compound & symmetry & functional & remark & enthalpy of mixing ΔH_mix from the Cmcm end members ScHfAg and YHfAg [meV/atom] \\
\hline
Ag4Hf4Sc3Y & Cm & AM05 & doubtful: it includes the strain energy of another functional's geometry & 6.567 \\